Formula; Symmetry; Theory; Absorption of a small sphere in water (400 to 700 nm) [μm²/μm³]; Absorption of a small sphere in water (700 to 1350 nm) [μm²/μm³]
Cu3 Rh2 Y1; P6/mmm; r2SCAN meta-GGA; 15; 4.2
Ca3BiTe4; I4/mmm; r²SCAN+rVV10; 5.0; 27